Calculated properties

C1 F3 Sc3 (space group R-3), ultrathin sheet, N = 2 layers
functional: r2SCAN+D3(BJ)
density of states within about 0.2 eV of the Fermi level: 0.429 states/eV per atom

Mg3RhAg2, (101) film, about 9 Å thick (on the ordered crystal's own axes), with Au for the outermost Ag
functional: HSE12s+SOC
density of states within about 0.2 eV of the Fermi level: 0.347 states/eV per atom

Au1 Ga1 Zr1 (space group P-6m2), (11-20) facet, 4.3 Å thick film
functional: HSE06 hybrid DFT
work function: 4.28 eV

Al3 Ca3 Sn2 Zn1 (space group P-62m), (10-10) facet, 18.8 Å thick film
functional: r2SCAN meta-GGA
work function: 3.15 eV